Calculated properties

1. the gas-phase dissociative ionization e⁻ + SiCl3(NEtMe) → SiCl3 + NEtMe⁺ (rearranged) + 2 e⁻: B2GP-PLYP-D3(BJ)//ωB97X-D3(BJ) (remark: not checked against measurements) thermochemical onset at 0 K 9.32 eV
2. the gas-phase dissociative electron attachment e⁻ + ZnCl(iPr-amd) → Zn(iPr-amd) + Cl⁻, iPr-amd: N,N'-diisopropylacetamidinato: r²SCAN-D4//ωB97X-D3(BJ) (remark: not checked against measurements) thermochemical onset at 0 K 1.09 eV
3. gas-phase dissociative ionization e⁻ + In(MeCp)Me2 → In(MeCp)Me + CH3⁺ + 2 e⁻: B2GP-PLYP-D3(BJ)//ωB97X-D3(BJ) (remark: not checked against measurements) thermochemical onset at 0 K 12.21 eV
4. dissociative electron capture by Mg(NH2)2 in the gas phase giving Mg(NH2) + NH2⁻: B2GP-PLYP-D3(BJ)//ωB97X-D3(BJ) (remark: not checked against measurements) thermochemical onset at 0 K 2.90 eV